{"formula": "AlN", "case": "substitutional Pd on the Al site (Pd_Al), charge -2, spin 1/2, about Cs symmetry, nucleus: N with 3 Al at 1.79 to 1.82 Å and 1 Pd at 2.20 Å, 2.2 Å from the atom with the most spin, mean of 2 alike", "xc": "HSE06", "isotropic part of the nitrogen-14 hyperfine tensor [MHz]": 3.84, "nitrogen-14 anisotropic hyperfine parameter (A∥ − a)/2 [MHz]": 2.68, "¹⁴N nuclear quadrupole coupling constant [MHz]": 0.94, "nuclear quadrupole coupling asymmetry η": 0.53, "Voronoi spin population of the atom [electrons]": 0.048, "PAW-sphere s spin population of the atom [electrons]": 0.002}